Calculated properties

- 4H-carborundum, H–Ti complex (H_{i}–Ti_{Si}), Si_k site, net magnetic moment 0 μB when the charge is +1 and 1 μB when it is 0: r²SCAN (remark: one charge is never the lowest (negative U); one vibration describes it poorly; such values missed their lab check) Huang–Rhys factor S for relaxation in charge state +1 from the geometry of charge state 0 13, energy of the effective phonon mode at charge +1, 1D configuration coordinate for the +1/0 transition 42 meV, Huang–Rhys factor S for relaxation in charge state 0 from the geometry of charge state +1 13, energy of the effective phonon mode at charge 0, 1D configuration coordinate for the +1/0 transition 36 meV, emission FWHM at 0 K for hole capture in charge state 0 0.28 eV
- β-gallium sesquioxide (C2/m), vacancy–Ti complex (VO–TiGa), CN(Ga site) = 6 O at 2.00 Å on average, CN(O site) = 4 Ga at 2.01 Å on average, total moment 1 μ_B in the +2 charge state and 0 μ_B in the +1 charge state, using the metastable structure of the +1 charge state: r²SCAN (remark: one charge is never the lowest (negative U); it has rearranged away from the named sites; the pair isn't bound at some charges; one vibration describes it poorly; such values missed their lab check) Huang–Rhys factor S for relaxation in charge state +2 from the geometry of charge state +1 18, energy of the effective phonon mode at charge +2, 1D configuration coordinate for the +2/+1 transition 27 meV, energy of the effective phonon mode at charge +1, 1D configuration coordinate for the +2/+1 transition 26 meV
- elemental silicon, O–In complex (O_{i}–In_{Si}), total magnetization (μB): 1 for q = 0, 0 for q = -1: r²SCAN (remark: the pair isn't bound at some charges; one vibration describes it poorly; from an extrapolated curve; such values missed their lab check) Huang–Rhys factor S for relaxation in charge state 0 from the geometry of charge state -1 7.9
- hafnium zirconate (Pc), S at the O position (SO), O site, 2 Hf + 2 Zr neighbours at a mean 2.19 Å, net moment 0 μB at charge +4 and 1 μB at charge +3, metastable form at charge +3: HSE06 (remark: it has rearranged away from the named sites; one charge is never the lowest (negative U); one vibration describes it poorly; such values missed their lab check) Huang–Rhys factor S for relaxation in charge state +4 from the geometry of charge state +3 67, energy of the effective phonon mode at charge +4, 1D configuration coordinate for the +4/+3 transition 40 meV, Huang–Rhys factor S for relaxation in charge state +3 from the geometry of charge state +4 60, energy of the effective phonon mode at charge +3, 1D configuration coordinate for the +4/+3 transition 31 meV